When YAl2N3 (space group P3m1, trigonal) is calculated with revPBE (remark: doubtful: it includes the strain energy of another functional's geometry), the heat of formation is -1.05 eV atom⁻¹.